{"formula": "CoCdF4(0 1 0) surface", "sg": "Cmmm, No. 65", "case": "3.5 Å film", "xc": "MACE-MPA-0 (machine-learned potential)", "surface energy per unit area [J/m2]": 0.44}
{"formula": "LiHgTe(1 0 0) surface", "sg": "Pnma, No. 62", "case": "11.8 Å film", "xc": "PET-OMAD-S (machine-learned potential)", "remark": "doubtful: the cells may differ in a second way, such as a distortion that only some of them made, so their differences needn't come from the stated change", "surface energy per unit area [J/m2]": 0.29}
{"formula": "NiPtSi2(0 1 0) surface", "sg": "Pmc21, No. 26", "case": "5.9 Å film", "xc": "SevenNet-0 (machine-learned potential)", "surface energy per unit area [J/m2]": 1.62}
{"formula": "VPtNi", "sg": "Pmmm", "case": "(110) surface, 8.5 Å film", "xc": "PBEsol", "surface energy per unit area [J/m2]": 2.42}
{"formula": "PtPdSi2", "sg": "P21/m", "case": "(010) surface, 3.6 Å film", "xc": "PBEsol", "surface energy per unit area [J/m2]": 1.46}
{"formula": "Ru2PtNi", "sg": "Cm", "case": "(010) surface, 8.0 Å film", "xc": "PBE", "remark": "doubtful: it includes the strain energy of another functional's geometry", "surface energy per unit area [J/m2]": 2.64}
{"formula": "Ni2LuB2C(1 0 0) surface", "sg": "I4/mmm, No. 139", "case": "3.4 Å film", "xc": "MS2", "remark": "doubtful: it includes the strain energy of another functional's geometry", "surface energy per unit area [J/m2]": 2.48}
{"formula": "WHfO4(0 1 0) surface", "sg": "Cmmm, No. 65", "case": "7.0 Å film", "xc": "CHGNet 0.3.0 (machine-learned potential)", "surface energy per unit area [J/m2]": 0.63}
{"formula": "W(1 1 0) surface", "case": "6.7 Å film", "xc": "PW91", "remark": "doubtful: it includes the strain energy of another functional's geometry", "surface energy per unit area [J/m2]": 3.36, "observed": "W (Im-3m): mean surface energy 2.9 J/m² (crystal-vapour)"}
{"formula": "Al2Ni", "sg": "P-3m1", "case": "(11-20) surface, 5.6 Å film", "xc": "PBEsol", "surface energy per unit area [J/m2]": 1.61}
{"formula": "Ta2O5(0 1 0) surface", "sg": "Pmmn, No. 59", "case": "6.5 Å film", "xc": "PBE", "remark": "doubtful: it includes the strain energy of another functional's geometry", "surface energy per unit area [J/m2]": 0.63}
{"formula": "ordered Hf0.5Zr0.5O2(0 1 0) surface", "sg": "Cmmm, No. 65", "case": "3.5 Å film", "xc": "PBE", "surface energy per unit area [J/m2]": 1.85}
{"formula": "half-Heusler BiNiMg(1 1 0) surface", "case": "8.9 Å film", "xc": "PBE", "surface energy per unit area [J/m2]": 0.81}
{"formula": "CsCl-type NiBe(1 1 0) surface", "case": "9.1 Å film", "xc": "r2SCAN+rVV10", "surface energy per unit area [J/m2]": 2.80}
{"formula": "FeSi-type OsSi(0 0 1) surface", "sg": "P213, No. 198", "case": "7.1 Å film", "xc": "r2SCAN", "remark": "doubtful: it includes the strain energy of another functional's geometry", "surface energy per unit area [J/m2]": 2.76}
{"formula": "IrRe3(1 0 0) surface", "sg": "I4/mmm, No. 139", "case": "5.8 Å film", "xc": "r2SCAN+rVV10", "remark": "doubtful: it includes the strain energy of another functional's geometry", "surface energy per unit area [J/m2]": 4.28}